DFT results

PBE run on CuNi (#129) finished: net moment = 0.20 μB per atom